Within r2SCAN ΔSCF, the F_O–K_Sn pair in α-tin(II) oxide (space group P4/nmm) (charge 0, atom: F with 3 Sn at 2.31 to 2.37 Å, 1 K at 2.53 Å and 4 O at 2.61 to 2.83 Å, part of the defect) (remark: such values missed their lab check, which had only other elements) is found to have a F 1s BE shift referenced to the fluorine-on-oxygen defect with charge +1 of -0.44 eV, an initial-state contribution to the F 1s core-level shift relative to substitutional F on the O site in charge state +1 of -0.59 eV and a final-state contribution to the F 1s core-level shift relative to F on the O site in charge state +1 of 0.15 eV. an added Ag atom in a-La2Si2O7 (charge: +1, configurational average over supercells) was studied in PBEsol on r2SCAN geometries (remark: not checked against measurements; a learned potential made the glass), where its activation barrier for moving 10 Å from the ground-state site equals 1.63 eV. a free-standing (100) film of 6 cation layers cut from rutile (P42/mnm) GeO2 (2×2 cell, with 3 H2O taken up on each face per 51 Å² cell) was studied in one-shot HSE06 on r2SCAN+rVV10 orbitals and geometries (remark: not checked against measurements), where its energy with respect to bulk rutile (P42/mnm) and gas-phase H2O at 0 K equals 44.6 meV per cation. Within DD-r2SCAN, Ge on P's site in zinc-blende InP (space group F-43m) (net spin 1 μB at charge 0 and 0 μB at charge -1) (remark: such barriers missed their lab check, and real ones can be far lower) is found to have a classical thermal barrier for electron capture from the 1D configuration-coordinate model, starting charge state 0 of 0.65 eV. Within rev-vdW-DF2, subsurface N_i below the stepped Rh(211) surface (1.4 N nm⁻², minimum-energy site for 2.15 Å ≤ depth ≤ 4.3 Å) is found to have a z(N) − z(top atoms of clean surface) of -3.72 Å, a distance from the nitrogen atom to its nearest rhodium neighbor of 2.00 Å and a N Bader charge of -0.83 e. Within DFT (r2SCAN), Cu on Ga's site at the Ga core of the perfect 60° dislocation in gallium monoarsenide (space group F-43m) (Burgers vector 1/2⟨110⟩, line along ⟨110⟩, glide plane (111), core structure: glide set, with a 5/7 ring and a single period, one defect per 16.0 Å of line) (remark: this method missed its lab check in Si) is found to have an E_b to the dislocation (E_b > 0 attractive), E_F − E_VBM = 0.16 eV of 1.04 eV and an E_b to the dislocation (E_b > 0 attractive), E_F − E_VBM = 0.72 eV of 0.68 eV. The reaction O-H* + SiMe2Cl2 → O-SiMe2Cl* + HCl (first ligand exchange) on OH-terminated amorphous SiO2 (4.1 OH nm⁻²) (cell area 1.45 nm²) was studied in transition-state theory on r2SCAN+rVV10 (remark: this method missed its lab check on barriers; one patch of a glass that a learned potential made), where its log10 of the rate constant (s⁻¹) for reaction from the adsorbed state at 300 °C equals 0.5 and its log10 of the rate constant (s⁻¹) for reaction from the adsorbed state at 400 °C equals 2.1. Within RPBE on r2SCAN geometries, interstitial Fe diffusion in ditantalum carbide (space group P-3m1) is found to have a magnetic moment of the iron atom in the minimum-energy configuration of 1.30 Bohr magnetons. H_i defect in amorphous In-Ga-Sn oxide, cation ratio In:Ga:Sn = 4:1:1 was studied in hybrid DFT (HSE06) (remark: a learned potential made the glass; not checked against measurements; the RPA puts such levels lower in energy), where its sample-to-sample standard deviation of the transition level ε(+1/-1) between the lowest-energy sites of the respective charge states, with only the hydride counted at q = -1 equals 0.11 eV. A C atom (in C14H18Ru; bonded to 2 C and Ru, and to Ru of the surface) of reacted Ru(EtCp)2 (rearranged) on pristine ruthenium (0001) substrate (coverage = 0.99/nm2) was studied in r2SCAN+rVV10 (remark: other products may be lower), where its carbon–carbon bond length equals 1.47 Å, its d(C–Ru) equals 2.04 Å, its d(C–Ru_surf) equals 2.15 Å and its z coordinate relative to the highest non-hydrogen atom of the slab without adsorbate equals 2.0 Å. Within PW6B95-D3(BJ)//ωB97X-D3(BJ), the gas-phase protolysis SiH(CH3)3 + CH3C(O)OH → SiH(CH3)2(OC(CH3)(O)) + CH4 (remark: the same calculation in ωB97M-V missed its lab check on activation energies) is found to have an activation enthalpy ΔH‡ at 298 K for the singlet pathway from isolated reactants of 152.5 kJ/mol. Au at the bcc Mo Σ13 (431)[-111] symmetric tilt boundary (areal solute density 1/1.01 nm⁻²) was studied in DFT (PBEsol) (remark: the same calculation in r2SCAN missed its lab check), where its segregation energy at the preferred site with respect to the substitutional position in bulk Mo (negative = exothermic) equals -0.72 eV. Within HSE06 ΔSCF on r2SCAN geometries, Ga on Ge's site next to Sb on Ge's site in diamond-cubic Ge (space group Fd-3m) (at the measured lattice, charge 0, atom: Sb with 1 Ga at 2.61 Å and 3 Ge at 2.61 Å, part of the defect) (remark: such values missed their lab check, which had only other elements; one k-point can split like atoms by about 0.3 eV) is found to have a Sb 3d BE shift referenced to the antimony-on-germanium defect with charge +1 of -0.47 eV. Within DFT (r2SCAN), a Ga atom (neighbours O at 1.86, 1.88, 1.92, 2.01, 2.12 and 2.17 Å; nearest metal Ga at 2.93 Å; 3.55 Å from the defect) at interstitial H (charge +1; as a hydroxyl; nearest metals Ga at 2.4 Å, Ga at 2.5 Å, Zn at 2.5 Å, Ga at 2.6 Å and Ga at 3.4 Å) in amorphous ternary oxide containing gallium and zinc in a mole ratio of 2 to 1 (remark: such values missed their lab check; a learned potential made the glass; includes a lasting rearrangement of the glass) is found to have a ⁷¹Ga quadrupolar coupling constant C_Q of 28.8 MHz and a η_Q of 0.62. Within DFT (r2SCAN), SrF2 (space group Fm-3m) (fluorite-type structure, in tension along [111], other stresses relaxed) is found to have a smallest Christoffel matrix eigenvalue ρv² over all directions at 12.5% tensile strain of 12.1 GPa. Within DFT (r2SCAN), C trapped at a vacancy of Mo in Mo3Al (space group Pm-3n) (C coordinated by 4 Mo and 2 Al) (remark: rough, from a coarse k-mesh) is found to have a trace of the relaxation volume tensor of -4.0 Å³. Within rev-vdW-DF2, an interstitial O atom beneath the tetragonal MoSi2(112) surface with Si termination (least strongly bound atom of the O adlayer (9.7 nm⁻², 8 per cell), lowest-energy site at a depth of up to 2.15 Å, other adatoms remaining on the surface) (remark: this method missed its lab check on pure metals; the layer reconstructs the surface, and other reconstructions may be lower; a whole plane shifted sideways, so it may depend on the slab's size; metastable, as a structure with a displaced host atom lies over 1 eV lower; reference state: metastable, as a structure with another adatom moved lies lower) is found to have a relative energy vs. surface O of 1.00 eV. Within r2SCAN molecular dynamics, the recoil ejection of AlCl from the surface of (111) surface of aluminum, initially bare, with 10.9 chlorine atoms added per square nanometer (kick along the outward normal to the group fragment of 1 Al and 1 Cl as a whole with ligands that it shared with its neighbours, which has 7 Al-Al and 1 Cl-Al bonds to the surface and whose Al lies 5.66 Å below the highest atom, 0.83 nm² cell at 0 K, one trajectory after a recoil of 3.125 eV) is found to have a magnetic moment within the fragment of 1 Al and 1 Cl's atomic spheres (at 17.06 fs) of 0.00 μB, a magnetic moment within the fragment of 1 Al and 1 Cl's atomic spheres (at 36.17 fs) of 0.00 μB, a magnetic moment within the fragment of 1 Al and 1 Cl's atomic spheres (at 57.13 fs) of 0.00 μB, a magnetic moment within the fragment of 1 Al and 1 Cl's atomic spheres (at 81.34 fs) of 0.00 μB, a magnetic moment within the fragment of 1 Al and 1 Cl's atomic spheres (at 111.74 fs) of 0.00 μB and a magnetic moment within the fragment of 1 Al and 1 Cl's atomic spheres (at 145.71 fs) of 0.00 μB. Within r2SCAN-D4//ωB97X-D3(BJ), the reactant complex (RC) of the oxidative addition Ru(CH2CHCH2)2(g) + CH3OH(g) → RuH(CH2CHCH2)2(CH3O)(g) (spin singlet) (remark: not checked against measurements) is found to have an enthalpy relative to the separated reactants at 298 K of -67.5 kJ/mol. Within r2SCAN on HSE06 geometries, Au on Si's site next to interstitial Cr in diamond cubic Si (space group Fd-3m) (charge -1, spin 2, about Cs symmetry, nucleus: Si with 4 Si at 2.32 to 2.42 Å and 1 Cr at 2.51 Å, 2.51 Å from the atom with the most spin) (remark: sensitive to the k-mesh; the isotropic part lacks core polarization) is found to have an A_iso(²⁹Si) of 10.0 MHz and an anisotropic ²⁹Si hyperfine constant b (A∥ = a + 2b) of 1.18 MHz. Within r2SCAN ΔSCF, the Ge_Y–Si_Y pair in C-type yttrium sesquioxide (charge -2, on the Y site with 6 O at 2.25 to 2.33 Å, atom: Ge with 2 O at 1.95 to 1.97 Å and 1 Si at 2.58 Å, part of the defect) (remark: such values missed their lab check) is found to have a Ge 2p BE shift referenced to the germanium-on-yttrium defect with charge +1 of -2.88 eV, an initial-state contribution to the Ge 2p core-level shift relative to substitutional Ge on the Y site in charge state +1 of -2.40 eV and a final-state contribution to the Ge 2p core-level shift relative to Ge on the Y site in charge state +1 of -0.48 eV. Within PBEsol at r2SCAN's lattice, the Ta_Hf–H_i pair in ferroelectric orthorhombic hafnium(IV) oxide (defect charge -3, C1 point symmetry) is found to have a length of the defect's H-Ta bond of 1.796 Å. Within RPBE, an unsaturated bond on a Ga atom bonded to three N atoms, close to the interface of SiO2 on the polar faces of Al0.25Ga0.75N (0.6 Å into the Al0.25Ga0.75N from interface 1, the metal face, (0001), of Al0.25Ga0.75N against SiO2, total charge 0, reaction: among the atoms of Ga• + H2S, a step that breaks Ga-O and S-H and forms Al-S, Ga-O and O-H) (remark: one path at one site in one model; a more direct path may be much lower; not checked against measurements) is found to have a TS energy referenced to the separated reactants, neutral dangling bond and gas-phase H2S of 1.91 eV. Within DFT (r2SCAN), an In atom (bonded to 5 O; 3.64 Å from the defect) at interstitial H (charge +1; as a hydroxyl; nearest metals Zn at 2.4 Å, In at 2.6 Å, Zn at 2.8 Å, In at 2.9 Å and In at 2.9 Å) in amorphous ternary oxide containing indium and zinc in a mole ratio of 2 to 1 (remark: not checked against measurements; a learned potential made the glass; without the cell's charged background, about 0.2 eV higher per unit of positive charge; with the core hole its sign may differ) is found to have an initial-state In 1s core-level binding energy shift relative to the In average in the defect-free film of 0.10 eV and an initial-state In 1s core-level binding energy shift relative to the same atom in the defect-free structure of 0.13 eV.